crystal, space group, system, theory, volume per atom [Å^3/atom]
Pb2SSe, P4/mmm, at 4 GPa, DFT (LDA), 24.4